4H-SiC [P63mc, #186], Co interstitial defect, 4H polytype, charge state +1, spin S = 2/2, scattering by free carriers excluded, orientationally averaged
functional: HSE06 (partly with r²SCAN force constants) + T-matrix and Boltzmann transport
remark: the same calculation in r2SCAN missed its lab check on dopants that give free carriers; the defect's scattering is probably a little low; leaves out scattering by the defect's spin or reorientation
lattice thermal conductivity at 300 K (1e17 defects/cm³): 470 W/(m K)
lattice thermal conductivity at 300 K (1e18 defects/cm³): 455 W/(m K)
lattice thermal conductivity at 300 K (1e19 defects/cm³): 373 W/(m K)
lattice thermal conductivity at 300 K (1e20 defects/cm³): 206 W/(m K)

wurtzite AlN [P63mc], interstitial Co, charge +1, 2 unpaired electrons, no free-carrier scattering, 1e20 defects/cm³, averaged over directions
functional: PBEsol (partly with r²SCAN force constants) + T-matrix and Boltzmann transport
remark: the same calculation in r2SCAN missed its lab check on dopants that give free carriers; the defect's scattering is probably a little low; leaves out scattering by the defect's spin or reorientation
lattice thermal conductivity at 300 K (with only the defect's force-constant change, as if it had no mass): 207 W/(m K)

beta-Ga2O3 [C2/m, #12], P interstitial defect, q = +5, without scattering by free carriers, defect density 1e20 cm^-3, b < c < a setting
functional: PBEsol (partly with r²SCAN force constants) + T-matrix and Boltzmann transport
remark: the same calculation in r2SCAN missed its lab check on dopants that give free carriers; the defect's scattering is probably a little low; rough, as a distortion around the defect is nearly unstable
lattice thermal conductivity at 300 K (along a): 6.15 W/(m K)
lattice thermal conductivity at 300 K (along b): 9.24 W/(m K)
lattice thermal conductivity at 300 K (perpendicular to a and b): 8.42 W/(m K)

ZnInGaO4 [R3m, #160], substitutional Br on the O site, ordered cell, site: O (nearest neighbors 1 Ga, 3 Zn), charge state: +1, defect conc.: 1e20 cm^-3, carrier scattering excluded
functional: HSE06 (partly with r²SCAN force constants) + T-matrix and Boltzmann transport
remark: the same calculation in r2SCAN missed its lab check on dopants that give free carriers; the defect's scattering is probably a little low; the real, disordered material conducts heat much less well
lattice thermal conductivity at 300 K (perpendicular to c): 20.7 W/(m K)
lattice thermal conductivity at 300 K (along c): 14.8 W/(m K)